{"formula": "amorphous InGaZnO4 of low density (5.24 g/cm³)", "case": "Ga atom (bonded to 5 O; 3.99 Å from the defect) at interstitial H (charge +1; as a hydroxyl; nearest metals Ga at 2.4 Å, In at 2.6 Å, Zn at 3.2 Å, Zn at 3.4 Å and Ga at 3.8 Å)", "xc": "r2SCAN", "remark": "such values missed their lab check; a learned potential made the glass; the structure isn't a minimum in HSE06", "C_Q (e²qQ/h) of ⁷¹Ga [MHz]": -26.9, "EFG tensor asymmetry": 0.31}